rev-vdW-DF2 run on splitting of Ir(CH₂CHCH₂)(CO)* into co-products Ir(CH₂CHCH₂)* and CO* on the (211) face of iridium finished: Ir-C distance in the transition state (breaking bond) = 2.38 Å, magnitude of the transition state's imaginary frequency (rigid slab) = 180 cm-1, net Bader charge on the adsorbate in the transition state = -0.01 e, zero-point correction to the forward barrier = 0.03 eV